crystal & space group & functional & calculated smallest direct band-gap energy Eg,dir [eV] & density ρ [g/cc] & ΔE vs. competing phases [meV atom⁻¹] \\
\hline
LuMg2TaO6 & R3 & hybrid DFT (HSE06) & 6.29 & 7.26 & 53 \\